Calculated properties

TaRu2Ge (space group I4/mmm), (100) surface, 8.3 Å film by HSE06 (remark: doubtful: it includes the strain energy of another functional's geometry) → surface energy 2.63 J/m²
Ni3Si4 (space group R-3m), (11-20) surface, 9.0 Å film by OFR2 (remark: doubtful: it includes the strain energy of another functional's geometry) → surface energy 1.76 J/m²
RhAl8 (space group I4/mmm), (001) surface, 7.9 Å film by SevenNet-l3i5 (machine-learned potential) → surface energy 0.70 J/m²
BaNiO₅Y₂ (space group Immm, #71), (1 0 0) slab, film 7.5 angstroms in thickness by PBEsol (remark: not the ground state) → surface energy 1.21 J/m²
Br₂CsI (space group R3̄m, #166), (112̄0) slab, film 6.4 angstroms in thickness by PBEsol → surface energy 0.06 J/m²
Ni4AgAl5 (space group P4/mmm), (110) surface, 6.1 Å film by HSE06 (remark: doubtful: it includes the strain energy of another functional's geometry) → surface energy 1.55 J/m²
Al₂As₃In (space group Cc, #9), (0 1 0) slab, film 12.3 angstroms in thickness by SOGGA (remark: doubtful: it includes the strain energy of another functional's geometry) → surface energy 0.69 J/m²
In₂SbTe (space group P4/mmm, #123), (1 1 0) slab, film 12.2 angstroms in thickness by MACE-MPA-0 (machine-learned potential) → surface energy 0.18 J/m²
In₂Mg (space group Cm, #8), (0 1 0) slab, film 6.7 angstroms in thickness by HSE06 (remark: doubtful: it includes the strain energy of another functional's geometry) → surface energy 0.49 J/m²
RuPdGeSi (space group Pmn21), (100) surface, 9.4 Å film by LAK (remark: doubtful: it includes the strain energy of another functional's geometry) → surface energy 1.47 J/m²
NiPY₂ (space group Amm2, #38), (0 1 0) slab, film 11.6 angstroms in thickness by WC → surface energy 1.75 J/m²
ordered Cs₀.₂Rb₀.₈Br (space group I4/mmm, #139), (1 1 0) slab, film 6.9 angstroms in thickness by PBEsol → surface energy 0.10 J/m²
AuLa₂Si₂Zn (space group P6̄m2, #187), (112̄0) slab, film 6.4 angstroms in thickness by HSEsol (remark: doubtful: it includes the strain energy of another functional's geometry) → surface energy 1.40 J/m²
Sr (space group Im3̄m, #229), (1 1 1) slab, film 5.4 angstroms in thickness by r2SCAN → surface energy 0.41 J/m²
ordered ZnS₀.₈Te₀.₂ (space group I4̄, #82), (1 0 0) slab, film 4.3 angstroms in thickness by HISS (remark: doubtful: it includes the strain energy of another functional's geometry) → surface energy 0.75 J/m²
Sr2FeTaO6 (space group P21/c), (010) surface, 5.6 Å film by MACE-MPA-0 (machine-learned potential) (remark: not the ground state) → surface energy 0.91 J/m²
C₂GaGeSc₄ (space group P6̄m2, #187), (112̄0) slab, film 8.2 angstroms in thickness by HSE06 (remark: doubtful: it includes the strain energy of another functional's geometry) → surface energy 1.51 J/m²
Au₆Bi₂Ge (space group P3̄m1, #164), (0001) slab, film 17.4 angstroms in thickness by LDA (remark: doubtful: it includes the strain energy of another functional's geometry) → surface energy 0.90 J/m²
Rb2Te5 (space group C2/m), (001) surface, 15.3 Å film by r²SCAN+rVV10 → surface energy 0.27 J/m²
HfP₂Sc (space group I4₁/amd, #141), (1 1 0) slab, film 7.4 angstroms in thickness by HISS (remark: doubtful: it includes the strain energy of another functional's geometry) → surface energy 1.79 J/m²
AsIrZr (space group Imm2, #44), (1 0 0) slab, film 4.1 angstroms in thickness by r2SCAN → surface energy 1.69 J/m²
S₄Ti₅ (space group I4/m, #87), (1 1 0) slab, film 13.2 angstroms in thickness by r2SCAN → surface energy 0.68 J/m²
GdScO3 (space group P21/m), (010) surface, 7.7 Å film by r2SCAN → surface energy 1.19 J/m²
AgAlO2 (space group I-42d), (110) surface, 8.7 Å film by r2SCAN → surface energy 1.54 J/m²
Fe₄Ni₅Pd₄ (space group I4/m, #87), (1 0 0) slab, film 4.7 angstroms in thickness by EAM (force field) → surface energy 1.79 J/m²
AlGa₂Li₃O₆ (space group Cm, #8), (0 1 0) slab, film 9.2 angstroms in thickness by LDA (remark: doubtful: it includes the strain energy of another functional's geometry) → surface energy 1.08 J/m²
Al₂Cu₄Zr₃ (space group C2/m, #12), (1 0 0) slab, film 8.7 angstroms in thickness by MACE-MPA-0 (machine-learned potential) → surface energy 1.61 J/m²
Al₆Rh₅Ru (space group Immm, #71), (0 0 1) slab, film 12.6 angstroms in thickness by PBEsol → surface energy 2.30 J/m²
Ca₂Pd₃ (space group P4/mbm, #127), (1 0 1) slab, film 10.7 angstroms in thickness by MS-PBEl (remark: doubtful: it includes the strain energy of another functional's geometry) → surface energy 0.89 J/m²
ordered MgSe₀.₅Te₀.₅ (space group R3̄m, #166), (112̄0) slab, film 12.1 angstroms in thickness by PBEsol+D4 → surface energy 0.80 J/m²
Co₂CuNi (space group R3m, #160), (112̄0) slab, film 4.9 angstroms in thickness by HSE06 (remark: doubtful: it includes the strain energy of another functional's geometry) → surface energy 1.64 J/m²
Ca₄Pt₃ (space group R3̄m, #166), (101̄1) slab, film 8.3 angstroms in thickness by HSE06 (remark: doubtful: it includes the strain energy of another functional's geometry) → surface energy 0.83 J/m²